Calculated properties

vanadium(II) fluoride (001) (P4<sub>2</sub>/mnm), film thickness 8.2 Å
functional: LDA+U
magnetization M: 1.00 μ_B/atom

ordered TiMo<sub>0.5</sub>W<sub>0.5</sub>CN (Pm)
functional: r2SCAN meta-GGA
magnetization M: 0.24 μ_B/atom

half-Heusler MnNiAs (110), film thickness 8.0 Å
functional: DFT (PBE)
magnetization M: 1.33 μ_B/atom

MnNi<sub>2</sub>Cl<sub>6</sub> (C2/m), 2D sheet, layer count 1
functional: rev-vdW-DF2
magnetization M: 1.00 μ_B/atom

Fe<sub>2</sub>PtCo (110) (Pmmm), film thickness 8.5 Å
functional: DFT (PBEsol)
magnetization M: 1.96 μ_B/atom

RuCo<sub>2</sub> (0001) (P-3m1), film thickness 18.3 Å
functional: DFT (PBE)
remark: not the ground state
magnetization M: 0.97 μ_B/atom

nickel orthotitanate (Fd-3m)
functional: DFT (PBEsol)
magnetization M: 0.57 μ_B/atom

FeCl2 (R-3m), sheet, 3 layers
functional: LDA (VWN)
magnetization M: 1.33 μ_B/atom

CrTiHfN<sub>3</sub> (I4mm)
functional: DFT (PBEsol)
magnetization M: 0.35 μ_B/atom

CoNi (R-3m)
functional: WC
magnetization M: 1.11 μ_B/atom
experiment: Co0.5Ni0.5 (alloy, Fm-3m): saturation moment per atom = 1.14 μB

L12 Fe<sub>3</sub>Ge
functional: r2SCAN meta-GGA
magnetization M: 1.94 μ_B/atom
experiment: saturation moment per atom = 1.65 μB (cubic L1_2 (ε1), 0 K)

MnFePdNi (110) (P4mm), film thickness 7.6 Å
functional: DFT (PBEsol)
magnetization M: 1.92 μ_B/atom

TiCo3N (Pm-3m)
functional: WC
magnetization M: 0.46 μ_B/atom

beta-manganese monoboride (001), film thickness 8.2 Å
functional: r2SCAN meta-GGA
magnetization M: 1.22 μ_B/atom

gamma-nickel (111), film thickness 6.0 Å
functional: DFT (PBE)
remark: doubtful
magnetization M: 0.70 μ_B/atom

L10 MnGa
functional: DFT (PBE)
magnetization M: 1.24 μ_B/atom

Heusler Ni2MnSn (Fm-3m), (110) surface, 4.2 Å film
functional: DFT (PBE)
magnetization M: 1.14 μ_B/atom

Y3ErNi4Sb4 (P-43m)
functional: r2SCAN meta-GGA
magnetization M: 0.25 μ_B/atom

rhombohedral MgCuO3 (R-3), (0001) facet, 4.6 Å thick film
functional: r2SCAN meta-GGA
magnetization M: 0.20 μ_B/atom

tricobalt boride (100) (Pnma), film thickness 7.6 Å
functional: DFT-LDA
magnetization M: 0.84 μ_B/atom

FeMnSSe (11-20) (R3m), film thickness 7.0 Å
functional: DFT (PBEsol)
remark: doubtful
magnetization M: 0.96 μ_B/atom

MnAu<sub>2</sub> (001) (I4/mmm), film thickness 8.6 Å
functional: DFT (PBE)
magnetization M: 1.45 μ_B/atom

tetrataenite (NiFe), (110) facet, film thickness 10.5 Å
functional: DFT (PBE)
magnetization M: 1.67 μ_B/atom

BaSrSbVO<sub>6</sub> (Pm)
functional: DFT (PBEsol)
magnetization M: 0.07 μ_B/atom

CdMnTe<sub>2</sub> (P312)
functional: DFT-LDA
remark: not the ground state
magnetization M: 1.16 μ_B/atom

MnCoPd<sub>2</sub> (110) (Pmmm), film thickness 4.4 Å
functional: r2SCAN meta-GGA
magnetization M: 1.77 μ_B/atom

Mn<sub>2</sub>Fe<sub>2</sub>Co (100) (C2/m), film thickness 11.5 Å
functional: DFT (PBEsol)
magnetization M: 2.00 μ_B/atom

Fe<sub>3</sub>NiAsP (Pmn2<sub>1</sub>)
functional: r2SCAN meta-GGA
magnetization M: 0.77 μ_B/atom

Li<sub>2</sub>CoTiO<sub>4</sub> (C2/m)
functional: HSE06 hybrid DFT
magnetization M: 0.38 μ_B/atom

rock-salt europium monoxide (110), film thickness 8.8 Å
functional: DFT (PBEsol)
magnetization M: 3.50 μ_B/atom

MgMn<sub>6</sub>Sn<sub>6</sub> (P6/mmm)
functional: DFT-LDA
magnetization M: 1.13 μ_B/atom

EuPd2Si2 (I4/mmm)
functional: PW91
magnetization M: 1.42 μ_B/atom